formula	system	theory	remark	core-level C 1s binding-energy shift (relative to C bonded to 3 H and C in gaseous Mo(NtBu)2(NMe2)2) [eV]	initial-state part of the C 1s shift (relative to C bonded to 3 H and C in gaseous Mo(NtBu)2(NMe2)2) [eV]	final-state (screening) part of the C 1s shift (relative to C bonded to 3 H and C in gaseous Mo(NtBu)2(NMe2)2) [eV]
OH-terminated α-cristobalite SiO₂(101) bearing 4.9 single Si–OH groups per square nanometer	C atom (in a molecule with no bond to the surface; bonded to 3 H and C; one of 6 alike) of intact adsorbed Mo(NtBu)2(NMe2)2, coverage = 0.61/nm2	r²SCAN ΔSCF on r²SCAN+rVV10 geometries	not checked against measurements	0.59	1.04	-0.45